Simulation summary

1. manganese titanium oxide (Mn2TiO5) (Cmc21, orthorhombic): r²SCAN+U V/N 12 Å³/atom
2. manganese cobalt carbide (Mn2Co2C) (P4/mmm, tetragonal): GGA-PBE formation enthalpy 0.1 eV atom⁻¹
3. SiP2 (Pnma, orthorhombic): r²SCAN+rVV10 computed bandgap energy 0.0 eV; vs observed: SiP2 (phase not stated): band gap = 2.0 eV
4. VO2(M1) (P21/c): r²SCAN+U+rVV10 formation enthalpy -2.5 eV atom⁻¹; vs observed: formation enthalpy = -342 kcal/mol for V2O4 (298 K)
5. hafnium palladium antimonide (HfPdSb) (Pnma, orthorhombic): r2SCAN meta-GGA bulk modulus 141 GPa
6. Co5ZnAl4 intermetallic (C2/m, monoclinic): r2SCAN meta-GGA V/N 11 Å³/atom
7. potassium copper hafnium sulfide (KCuHfS3) (Cmcm, orthorhombic): r2SCAN meta-GGA D_calc 4.91 g/cm³, E_hull (compound itself excluded from the hull) -75 meV atom⁻¹, energy of cohesion 4.82 eV atom⁻¹
8. lithium copper silicide (LiCu5Si2) (P4/mmm, tetragonal): derived from the RPA on formation and cohesion (on PBEsol's orbitals) E_form(RPA) normalised by the number of Li atoms -0.84 eV
9. AgAlTeSe (I212121, orthorhombic): HSEsol computed bandgap energy 2.0 eV
10. NbCo3Rh6 (C2/m): r2SCAN meta-GGA V/N 13 Å³/atom
11. osmium tantalum selenide (OsTa5Se3) (Pmmn, orthorhombic): r²SCAN+rVV10 magnetization M 0.0 Bohr magnetons per atom
12. Co2NiAl4 intermetallic (P4/mmm, tetragonal): r2SCAN meta-GGA (remark: the magnetic order is undecided) largest atomic magnetic moment 0.86 μB, saturation magnetisation μ_0M_s 0.00 T, magnitude of the spin polarization at the Fermi level 0.0 %, energy of the lowest non-ferromagnetic order relative to the ferromagnetic state 0.0 meV per magnetic atom
13. MnV3(OH)12 (Pc, monoclinic): r²SCAN+U+rVV10 (remark: the magnetic order is undecided) largest atomic magnetic moment 3.36 μB, saturation magnetisation μ_0M_s 0.51 T
14. sodium ruthenium arsenide (NaRu2As2) (I4/mmm, tetragonal): r²SCAN+rVV10 bulk modulus 91 GPa
15. strontium lanthanum copper hydride (SrLaCuH6) (Cm, monoclinic): r²SCANh computed bandgap energy 0.8 eV
16. CdAsP (P4122, tetragonal): r²SCAN+rVV10 V/N 23 Å³/atom
17. Cu(NO3)2 (C2/c, monoclinic): r2SCAN meta-GGA formation enthalpy -0.3 eV atom⁻¹; vs observed: Cu(NO3)2 (phase not stated): formation enthalpy = -302.9 kJ/mol (298 K)
18. rubidium cobalt fluoride (RbCo2F6) (F-43m, cubic), transition: Curie: r²SCAN+U fit to orders, Monte Carlo Curie temperature TC by total-energy mapping 284 K
19. barium lutetium oxide (Ba3Lu4O9) (R32, rhombohedral): GGA-PBE D_calc 7.88 g/cm³, E_hull (compound itself excluded from the hull) 9 meV atom⁻¹, energy of cohesion 6.32 eV atom⁻¹
20. lithium platinum sulfide (Li2Pt3S4) (Immm, orthorhombic): r2SCAN meta-GGA magnetization M 0.0 Bohr magnetons per atom
21. rubidium molybdenum chloride (Rb2MoCl4) (I4/mmm, tetragonal): r²SCAN+rVV10 magnetization M 0.0 Bohr magnetons per atom
22. barium copper fluoride (BaCu2F8) (I422, tetragonal): r2SCAN meta-GGA D_calc 3.87 g/cm³, E_hull (compound itself excluded from the hull) 90 meV atom⁻¹, energy of cohesion 3.84 eV atom⁻¹
23. Li4Y3Ga4 intermetallic (Immm, orthorhombic): GGA-PBE D_calc 4.30 g/cm³, E_hull (compound itself excluded from the hull) 63 meV atom⁻¹, energy of cohesion 3.07 eV atom⁻¹, DOS(EF) 0.96 per eV per atom
24. Lu(CN2)F (Pmmm, orthorhombic): r2SCAN meta-GGA magnetization M 0.0 Bohr magnetons per atom